First-principles data

A mercury dopant on a cadmium site (Hg_Cd) in Cd2SnBr6 [No. 12] (1 in every 8 substituted) was studied in LDA (remark: doubtful: it includes the strain energy of another functional's geometry), where its substitution energy equals 1.18 eV.
Within r2SCAN+D3(BJ), CaMg2Cu2 [No. 12] is found to have a volume of 20.7 Å³/atom.
A neutral bismuth vacancy defect (Vac_Bi) in Bi3Se3O [No. 176] (28-atom supercell) was studied in vdW-DF3-opt2 (remark: doubtful), where its density of states within about 0.4 eV of the Fermi level equals 0.177 states/eV per atom.
Within SevenNet-0 (machine-learned potential), Zr4AsS5 [No. 12] is found to have a volume of 22.0 Å³/atom.
Within r²SCAN, Ca2AuCu4As3 [No. 115] is found to have a density of states within about 0.4 eV of the Fermi level of 0.289 states/eV per atom.
Within BEEF-vdW, the (100) SrAgIn2Sn surface [No. 107] (6.9 Å slab) is found to have a density of states within about 0.2 eV of the Fermi level of 0.433 states/eV per atom.
Within SCAN+rVV10, TaNbP4 [P-1] (remark: doubtful: it includes the strain energy of another functional's geometry) is found to have an energy of mixing from NbP2 and TaP2 in the C2/m structure of -0.664 meV/atom.
Within OFR2, C substituting for B (site 4 of 4) in W3CrB4 [P1] (1 in 16) (remark: doubtful: it includes the strain energy of another functional's geometry) is found to have a substitution energy of 2.15 eV.